r2SCAN+rVV10//rev-vdW-DF2 predicts that the reaction SiH(CH3)3* → SiH(CH3)2* + CH3* on Ru(0001) precovered with 9.8 O per nm² (1.02 nm² cell) (remark: the same calculation in rev-vdW-DF2 missed its lab check on clean surfaces' barriers; the barrier may be too high, as the path starts above the reactants' lowest state; the layer rearranges into a higher form than its reference, and a lower one may exist; DFT didn't follow the whole path) has an activation barrier from the adsorbed reactant of 1.39 eV.
optB88-vdW//rev-vdW-DF2 gives the reaction Ti(CH3)Cp2* → Ti(CH3)(Cp)* + (Cp)* on Si/Ti-terminated C54-TiSi2(131) (axes a < b < c) (remark: the same calculation in rev-vdW-DF2 missed its lab check; an adsorbate's ring lies on the surface, and has nearly left its metal) an activation barrier from the adsorbed reactant of 0.15 eV.